First-principles data

| Compound | Symmetry | Functional | Shear modulus [GPa] | E [GPa] |
|---|---|---|---|---|
| U2C2Se | P-3m1 | r2SCAN+rVV10 | 73 | 184 |
| VHfP | Pnma | r²SCAN | 122 | 303 |
| HgPd5Sb | P4/mmm | r2SCAN+rVV10 | 43 | 118 |
| Al3Cu2Tb | P6/mmm | r²SCAN | 79 | 190 |
| Sc3AsTe3 | P21/m | r2SCAN+rVV10 | 33 | 81 |
| Sn8RhGe15O48 | P1 | r²SCAN | 48 | 118 |
| NiAs-type TiSb | - | r²SCAN | 48 | 122 |
| CuGeO3 | P21/c | r²SCAN | 74 | 195 |
| Mo3W2Nb4 | I4/mmm | r²SCAN | 90 | 239 |
| CrY16Se15S16 | Cm | r²SCAN | 35 | 89 |
| Ga3ZnTi2 | Cmmm | r²SCAN | 79 | 195 |
| Fe9Ca4O17 | C2 | r²SCAN | 61 | 161 |
| Nb5Ge3 | I4/mcm | r²SCAN | 102 | 260 |
| BaSm2Se4 | Pnma | r2SCAN+rVV10 | 27 | 68 |
| CuRuTb | Imma | r²SCAN | 47 | 127 |
| CuPd6Sb | Fm-3m | r²SCAN | 36 | 102 |
| AlHf4As | I422 | r²SCAN | 89 | 219 |
| ScCu2Al | Fm-3m | r²SCAN | 57 | 148 |
| Sc2C | P-3m1 | r2SCAN+rVV10 | 35 | 93 |
| VLaO4 | P21/c | r²SCAN | 42 | 112 |
| Sn3Sr5 | I4/mcm | r²SCAN | 21 | 50 |
| CuBC4N4 | P-43m | r2SCAN+rVV10 | 6 | 18 |
| K2NiF4-type MoSr2O4 | - | r2SCAN+rVV10 | 77 | 198 |
| WV2O8 | Cm | r²SCAN | 49 | 126 |